When the Al–Al complex (Al_Ge–Al_Ge) in rutile GeO2 in P42/mnm, #136 (charge -1, spin 1/2, about Cs symmetry, nucleus: Ge with 6 O at 1.84 to 1.97 Å, 1.97 Å from the atom with the most spin) is calculated with DD-PBE0 on HSE06 geometries, the quadrupole coupling eQVzz/h of ⁷³Ge is 22.6 MHz and the net spin on the atom (in its Voronoi cell) is -0.008 electrons.
We ran r2SCAN on HSE06 geometries on the C–Ge complex (C_O–Ge_Zr) in monoclinic ZrO2 in P21/c, #14 (charge +1, spin 1/2, on the O site with 4 Zr at a mean 2.21 Å, about C1 symmetry, nucleus: Ge with 3 O at 1.78 to 1.81 Å and 1 C at 1.90 Å, part of the defect, 1.9 Å from the atom with the most spin) (remark: this charge is never the stable one) and found that its quadrupole coupling eQVzz/h of ⁷³Ge is 76.4 MHz and its net spin on the atom (in its Voronoi cell) is 0.010 electrons.
When the Ca–Ge complex (Ca_Al–Ge_Al) in w-AlN (charge +1, spin 1/2, about C1 symmetry, nucleus: Ge with 4 N at 1.81 to 1.88 Å, part of the defect, 5.25 Å from the atom with the most spin) is calculated with r2SCAN on HSE06 geometries, the quadrupole coupling eQVzz/h of ⁷³Ge is 18.4 MHz and the net spin on the atom (in its Voronoi cell) is 0.000 electrons.
We ran r2SCAN on HSE06 geometries on the Ge–S complex (Ge_C–S_C) in C in Fd-3m, #227 (charge -1, spin 1/2, about Cs symmetry, nucleus: Ge with 3 C at 1.77 to 1.78 Å and 1 S at 1.98 Å, part of the defect, 2.71 Å from the atom with the most spin) and found that its quadrupole coupling eQVzz/h of ⁷³Ge is -14.8 MHz and its net spin on the atom (in its Voronoi cell) is 0.006 electrons.